DFT results

[PET-OMAD-S (machine-learned potential)] VPO5 (vanadyl phosphate) in P4/nmm, #129, P4/nmm before relaxation: shear modulus (Hill average) = 31.59 GPa, Young's modulus (Hill average) = 78.45 GPa, elastic constant C11 = 241.1 GPa, elastic constant C12 = 89.98 GPa, elastic constant C13 = 15.49 GPa, elastic constant C33 = 18.80 GPa
[PBEsol] InCaI3 in R3m, #160: shear modulus (Hill average) = 6.15 GPa, Young's modulus (Hill average) = 16.10 GPa, elastic constant C11 = 22.56 GPa, elastic constant C12 = 9.02 GPa, elastic constant C13 = 10.82 GPa
[MACE-MPA-0 (machine-learned potential)] VCu2AgSe4 in P-42m, #111: shear modulus (Hill average) = 12.53 GPa, Young's modulus (Hill average) = 32.12 GPa, elastic constant C11 = 50.88 GPa, elastic constant C12 = 11.41 GPa, elastic constant C13 = 14.41 GPa, elastic constant C33 = 39.29 GPa
[r2SCAN] ZrCdCu2Te4 in Aem2, #39 (remark: doubtful: the cell is unstable against strain in DFT): shear modulus (Hill average) = 10.43 GPa, Young's modulus (Hill average) = 29.08 GPa, Poisson's ratio (Hill average) = 0.395, longitudinal speed of sound in a polycrystal = 3.226 km/s, transverse speed of sound in a polycrystal = 1.346 km/s, elastic Debye temperature = 145.3 K
[GFN1-xTB (tight binding)] Ga2Al2P3Sb in Cm: shear modulus (Hill average) = 34.14 GPa, Young's modulus (Hill average) = 87.87 GPa, Poisson's ratio (Hill average) = 0.287, Vickers hardness (empirical estimate) = 5.155 GPa, longitudinal speed of sound in a polycrystal = 5.556 km/s, transverse speed of sound in a polycrystal = 3.037 km/s
[MACE-MPA-0 (machine-learned potential)] CoIrScB2 in I-4m2, #119: shear modulus (Hill average) = 109.4 GPa, Young's modulus (Hill average) = 274.8 GPa, elastic constant C11 = 321.8 GPa, elastic constant C12 = 140.1 GPa, elastic constant C13 = 125.8 GPa, elastic constant C33 = 267.6 GPa
[PET-MAD-S 1.6 (machine-learned potential)] In6PAs2Sb3 in P1, #1: shear modulus (Hill average) = 22.84 GPa, Young's modulus (Hill average) = 59.42 GPa, Poisson's ratio (Hill average) = 0.301, Vickers hardness (empirical estimate) = 3.449 GPa, longitudinal speed of sound in a polycrystal = 3.817 km/s, transverse speed of sound in a polycrystal = 2.037 km/s
[bond-order (force field)] Cd3Zn5Te8 in R3m: shear modulus (Hill average) = 17.25 GPa, Young's modulus (Hill average) = 45.80 GPa, elastic constant C11 = 63.08 GPa, elastic constant C12 = 32.25 GPa, elastic constant C13 = 31.95 GPa, elastic constant C33 = 82.42 GPa
[PBEsol] Y2CaO4 in Fd-3m, #227, constrained to the CaLa2O4 lattice: shear modulus (Hill average) = 43.43 GPa, Young's modulus (Hill average) = 103.6 GPa, elastic constant C11 = 104.4 GPa, elastic constant C12 = 31.95 GPa, elastic constant C44 = 49.05 GPa
[MACE-MPA-0 (machine-learned potential)] Ni9SbSn2 in P4/mmm: shear modulus (Hill average) = 78.54 GPa, Young's modulus (Hill average) = 204.0 GPa, elastic constant C11 = 248.6 GPa, elastic constant C12 = 130.0 GPa, elastic constant C13 = 129.6 GPa, elastic constant C33 = 246.7 GPa
[MACE-MPA-0 (machine-learned potential)] Sc5Sb4Se in Immm, #71: shear modulus (Hill average) = 42.18 GPa, Young's modulus (Hill average) = 103.7 GPa, Poisson's ratio (Hill average) = 0.229, longitudinal speed of sound in a polycrystal = 4.744 km/s, transverse speed of sound in a polycrystal = 2.812 km/s, elastic Debye temperature = 318.7 K
[PET-OMat-S (machine-learned potential)] MgLi2SiTe4 in I-4, #82: shear modulus (Hill average) = 11.50 GPa, Young's modulus (Hill average) = 29.99 GPa, elastic constant C11 = 35.64 GPa, elastic constant C12 = 18.59 GPa, elastic constant C13 = 21.53 GPa, elastic constant C33 = 35.52 GPa
[SevenNet-0 (machine-learned potential)] TiZr4N5 in C2/m, #12: shear modulus (Hill average) = 76.88 GPa, Young's modulus (Hill average) = 199.8 GPa, Poisson's ratio (Hill average) = 0.300, longitudinal speed of sound in a polycrystal = 6.795 km/s, transverse speed of sound in a polycrystal = 3.634 km/s, elastic Debye temperature = 504.1 K
[MACE-MPA-0 (machine-learned potential)] Ni6RhMn in Fmmm, #69: shear modulus (Hill average) = 88.94 GPa, Young's modulus (Hill average) = 231.3 GPa, Poisson's ratio (Hill average) = 0.300, longitudinal speed of sound in a polycrystal = 5.872 km/s, transverse speed of sound in a polycrystal = 3.137 km/s, elastic Debye temperature = 459.4 K
[PET-MAD-S 1.6 (machine-learned potential)] PtAuPd6 in P4/mmm, #123: shear modulus (Hill average) = 39.04 GPa, Young's modulus (Hill average) = 108.7 GPa, elastic constant C11 = 196.2 GPa, elastic constant C12 = 152.7 GPa, elastic constant C13 = 153.3 GPa, elastic constant C33 = 201.9 GPa
[PBEsol] TiAlNaSe4 in I-4, #82: shear modulus (Hill average) = 4.35 GPa, Young's modulus (Hill average) = 11.92 GPa, elastic constant C11 = 27.78 GPa, elastic constant C12 = 11.29 GPa, elastic constant C13 = 12.74 GPa
[PBEsol] TiNa2N2 in P-3m1, #164, constrained to the Cu2TiN2 lattice (remark: doubtful: the result may have an error that comes from the set-up or the analysis): shear modulus (Hill average) = 56.53 GPa, Young's modulus (Hill average) = 146.0 GPa, elastic constant C11 = 393.7 GPa, elastic constant C12 = 171.1 GPa, elastic constant C13 = 118.9 GPa, elastic constant C33 = 69.16 GPa
[PET-OMat-S (machine-learned potential)] Sn2AlIn2Mg in Ibam, #72: shear modulus (Hill average) = 7.62 GPa, Young's modulus (Hill average) = 21.46 GPa, Poisson's ratio (Hill average) = 0.408, longitudinal speed of sound in a polycrystal = 2.999 km/s, transverse speed of sound in a polycrystal = 1.184 km/s, elastic Debye temperature = 134.2 K
[PBEsol] Na4Co7O16 in P21: shear modulus (Hill average) = 34.50 GPa, Young's modulus (Hill average) = 94.17 GPa, largest spin moment on one atom = 2.546 μB, Poisson's ratio (Hill average) = 0.365, longitudinal speed of sound in a polycrystal = 6.101 km/s, transverse speed of sound in a polycrystal = 2.815 km/s
[PET-MAD-S 1.6 (machine-learned potential)] LaCaNaBr6 in P3, #143: shear modulus (Hill average) = 15.54 GPa, Young's modulus (Hill average) = 40.77 GPa, elastic constant C11 = 52.02 GPa, elastic constant C12 = 23.26 GPa, elastic constant C13 = 30.91 GPa, elastic constant C33 = 51.22 GPa
[MACE-MPA-0 (machine-learned potential)] MgZrIrCo in P-43m: shear modulus (Hill average) = 55.55 GPa, Young's modulus (Hill average) = 145.4 GPa, highest zone-centre vibration of the computed cell = 296.4 cm⁻¹, energy relative to the F-43m order = 18.45 meV/atom, Poisson's ratio (Hill average) = 0.309, longitudinal speed of sound in a polycrystal = 4.623 km/s
[PET-OMat-S (machine-learned potential)] Pd6Ba2GeAs in R-3m, #166: shear modulus (Hill average) = 21.86 GPa, Young's modulus (Hill average) = 60.13 GPa, elastic constant C11 = 122.7 GPa, elastic constant C12 = 67.17 GPa, elastic constant C13 = 62.01 GPa, elastic constant C33 = 102.2 GPa
[PET-OMat-S (machine-learned potential)] AlInRh2Fe2Ti2 in P-4m2, #115: shear modulus (Hill average) = 94.41 GPa, Young's modulus (Hill average) = 240.4 GPa, elastic constant C11 = 301.9 GPa, elastic constant C12 = 109.2 GPa, elastic constant C13 = 119.7 GPa, elastic constant C33 = 289.7 GPa
[PET-OMAD-S (machine-learned potential)] PtZn2Ag2 in Cm: shear modulus (Hill average) = 24.98 GPa, Young's modulus (Hill average) = 70.53 GPa, Poisson's ratio (Hill average) = 0.412, longitudinal speed of sound in a polycrystal = 3.722 km/s, transverse speed of sound in a polycrystal = 1.441 km/s, elastic Debye temperature = 197.5 K
[PBEsol] Ba4SO3 in P-43m: shear modulus (Hill average) = 5.09 GPa, Young's modulus (Hill average) = 14.74 GPa, elastic constant C11 = 51.99 GPa, elastic constant C12 = 43.85 GPa, elastic constant C44 = 5.91 GPa
[MACE-MPA-0 (machine-learned potential)] CdPb3SSe3 in Cm, #8: shear modulus (Hill average) = 16.42 GPa, Young's modulus (Hill average) = 43.60 GPa, Poisson's ratio (Hill average) = 0.328, longitudinal speed of sound in a polycrystal = 2.920 km/s, transverse speed of sound in a polycrystal = 1.478 km/s, elastic Debye temperature = 163.1 K
[r2SCAN] Hg3S2Te in P63mc, #186: shear modulus (Hill average) = 12.89 GPa, Young's modulus (Hill average) = 35.61 GPa, elastic constant C11 = 67.39 GPa, elastic constant C12 = 43.69 GPa, elastic constant C13 = 35.75 GPa, elastic constant C33 = 83.28 GPa
[PBEsol] Cd5BeS2Te4 in P3m1, #156: shear modulus (Hill average) = 14.70 GPa, Young's modulus (Hill average) = 39.98 GPa, elastic constant C11 = 64.78 GPa, elastic constant C12 = 35.98 GPa, elastic constant C13 = 35.22 GPa
[r2SCAN] TaTe3Se in Ama2, #40: shear modulus (Hill average) = 24.22 GPa, Young's modulus (Hill average) = 60.35 GPa, Poisson's ratio (Hill average) = 0.246, longitudinal speed of sound in a polycrystal = 3.092 km/s, transverse speed of sound in a polycrystal = 1.795 km/s, elastic Debye temperature = 194.4 K
[LDA] He (helium) in Fm-3m, #225, 4 GPa: shear modulus (Hill average) = 10.82 GPa, Young's modulus (Hill average) = 28.23 GPa, elastic constant C11 = 31.73 GPa, elastic constant C12 = 20.28 GPa, elastic constant C44 = 16.54 GPa
[PET-MAD-S 1.6 (machine-learned potential)] AgAu2Y3Cd2Mg in Ama2, #40: shear modulus (Hill average) = 27.50 GPa, Young's modulus (Hill average) = 72.99 GPa, highest zone-centre vibration of the computed cell = 242.7 cm⁻¹, energy relative to the Amm2 order with 67% unlike pairs = 2.931 meV/atom, Poisson's ratio (Hill average) = 0.327, longitudinal speed of sound in a polycrystal = 3.596 km/s
[PET-OMat-S (machine-learned potential)] V2NbTaGeSi in Pm, #6: shear modulus (Hill average) = 76.46 GPa, Young's modulus (Hill average) = 201.8 GPa, Poisson's ratio (Hill average) = 0.320, longitudinal speed of sound in a polycrystal = 5.757 km/s, transverse speed of sound in a polycrystal = 2.965 km/s, elastic Debye temperature = 399.4 K